Calculated properties

[HSE06 on r2SCAN geometries] amorphous In-Ga-Zn oxide (In:Ga:Zn = 1:4:1), O atom (bonded to 3 Ga; 3.46 Å from the defect) at an O vacancy holding one H (charge +1; as H on metal; the missing O was bonded to 2 Ga and 1 Zn; nearest metals Ga at 1.7 Å, Ga at 2.2 Å, Zn at 2.7 Å, Ga at 2.9 Å and Ga at 3.5 Å) (remark: such values missed their lab check; a learned potential made the glass): ¹⁷O quadrupole coupling C_Q (eQV_zz/h) = 6.28 MHz
[r2SCAN] Ga2O3 with an amorphous structure, O atom (bonded to 2 Ga; 3.79 Å from the defect) at interstitial H (charge +1; as a hydroxyl; nearest metals Ga at 2.4 Å, Ga at 2.7 Å, Ga at 3.1 Å, Ga at 3.3 Å and Ga at 3.3 Å) (remark: such values missed their lab check; a learned potential made the glass): ¹⁷O quadrupole coupling C_Q (eQV_zz/h) = -6.13 MHz, EFG tensor asymmetry = 0.29
[r2SCAN] amorphous Ga-Zn oxide (Ga:Zn = 1:1), O atom (bonded to 1 Ga and 2 Zn; 3.31 Å from the defect) at an O vacancy (charge 0; the missing O was bonded to 4 Zn; nearest metals Zn at 1.8 Å, Zn at 1.8 Å, Zn at 1.9 Å, Zn at 3.0 Å and Ga at 3.3 Å) (remark: such values missed their lab check; a learned potential made the glass; the sign means little, as η is near 1): ¹⁷O quadrupole coupling C_Q (eQV_zz/h) = -3.55 MHz, EFG tensor asymmetry = 0.90
[LAK on r2SCAN geometries] amorphous indium-zinc oxide (1:5 In:Zn), O atom (of a hydroxyl; neighbours Zn at 2.01 Å (which has 4 O), Zn at 2.06 Å (4 O), In at 2.17 Å (5 O); H at 0.999 Å; 1.0 Å from the defect) at an O vacancy holding two H (charge +2; as one H on metal and a hydroxyl; the missing O was bonded to 4 Zn; nearest metals Zn at 1.9 Å, Zn at 2.0 Å, Zn at 2.2 Å, Zn at 2.4 Å and Zn at 2.7 Å) (remark: such values missed their lab check; a learned potential made the glass): ¹⁷O quadrupole coupling C_Q (eQV_zz/h) = -5.08 MHz, EFG tensor asymmetry = 0.41
[HSE06 on r2SCAN geometries] a-In–Ga–Zn–O with cation ratio In:Ga:Zn = 10:1:1, O atom (bonded to 2 In and 1 Ga; 3.17 Å from the defect) at interstitial H (charge -1; as a hydroxyl; nearest metals In at 2.4 Å, In at 2.7 Å, In at 2.8 Å, Ga at 2.9 Å and In at 3.4 Å) (remark: such values missed their lab check; a learned potential made the glass; the structure isn't a minimum in HSE06; it may ionize in a larger cell; metals trap two of the electrons, and in HSE06 such forms are almost never as stable as charge +1; includes a lasting rearrangement of the glass): ¹⁷O quadrupole coupling C_Q (eQV_zz/h) = 5.53 MHz
[r2SCAN] amorphous In-Zn oxide (In:Zn = 2:1), O atom (bonded to 4 In; to 3 In without the defect; 3.67 Å from the defect) at an O vacancy holding one H (charge -1; as H on metal; the missing O was bonded to 2 In and 2 Zn; nearest metals Zn at 2.1 Å, Zn at 2.2 Å, In at 2.5 Å, In at 2.5 Å and In at 3.2 Å) (remark: such values missed their lab check; a learned potential made the glass; the structure isn't a minimum in HSE06; it may ionize in a larger cell; metals trap two of the electrons, and in HSE06 such forms are almost never as stable as charge +1; includes a lasting rearrangement of the glass): ¹⁷O quadrupole coupling C_Q (eQV_zz/h) = 2.83 MHz, EFG tensor asymmetry = 0.82
[r2SCAN] amorphous In-Zn oxide (In:Zn = 1:2), O atom (bonded to 4 Zn; 3.65 Å from the defect) at an O vacancy with one H 3.9 Å away (charge -1; as H on metal; the missing O was bonded to 1 In and 3 Zn; the metals nearest to the vacant site are In at 1.7 Å, Zn at 1.8 Å, In at 2.4 Å, In at 2.5 Å and Zn at 3.2 Å) (remark: such values missed their lab check; a learned potential made the glass; it may ionize in a larger cell; metals trap two of the electrons, and in HSE06 such forms are almost never as stable as charge +1; includes a lasting rearrangement of the glass): ¹⁷O quadrupole coupling C_Q (eQV_zz/h) = 1.43 MHz, EFG tensor asymmetry = 0.75
[r2SCAN] amorphous In-Ga-Zn oxide (In:Ga:Zn = 2:3:1), O atom (bonded to 2 In, 1 Ga and 1 Zn; to 2 In and 2 Ga without the defect; 1.54 Å from the defect) at an O vacancy (charge +2; the missing O was bonded to 2 In and 2 Zn; nearest metals In at 1.8 Å, Zn at 2.0 Å, Zn at 2.3 Å, In at 3.0 Å and Ga at 3.3 Å) (remark: such values missed their lab check; a learned potential made the glass): ¹⁷O quadrupole coupling C_Q (eQV_zz/h) = 1.40 MHz, EFG tensor asymmetry = 0.65
[LAK on r2SCAN geometries] amorphous indium-gallium oxide (1:1 In:Ga), O atom (bonded to 3 In and 1 Ga; 3.95 Å from the defect) at interstitial H (charge +1; as a hydroxyl; nearest metals Ga at 2.5 Å, In at 2.6 Å, Ga at 2.6 Å, Ga at 2.7 Å and In at 2.8 Å) (remark: such values missed their lab check; a learned potential made the glass; includes a lasting rearrangement of the glass): ¹⁷O quadrupole coupling C_Q (eQV_zz/h) = -2.20 MHz
[LAK on r2SCAN geometries] amorphous indium-gallium oxide (2:1 In:Ga), O atom (bonded to 2 In and 2 Ga at 1.90 to 2.29 Å), defect-free quenched configuration #5 (remark: such values missed their lab check; a learned potential made the glass): ¹⁷O quadrupole coupling C_Q (eQV_zz/h) = 2.35 MHz
[LAK on r2SCAN geometries] amorphous gallium-zinc oxide (1:5 Ga:Zn), O atom (bonded to 4 Zn; 2.70 Å from the defect) at interstitial H (charge +1; as a hydroxyl; nearest metals Zn at 2.3 Å, Zn at 2.5 Å, Zn at 2.5 Å, Zn at 2.6 Å and Zn at 2.7 Å) (remark: such values missed their lab check; a learned potential made the glass): ¹⁷O quadrupole coupling C_Q (eQV_zz/h) = -1.03 MHz
[r2SCAN with semicore states] a-In–Ga–Zn–O with cation ratio In:Ga:Zn = 5:1:6, O atom (bonded to 3 In and 1 Zn at 2.01 to 2.23 Å), defect-free quenched configuration #7 (remark: such values missed their lab check; a learned potential made the glass): ¹⁷O quadrupole coupling C_Q (eQV_zz/h) = -2.23 MHz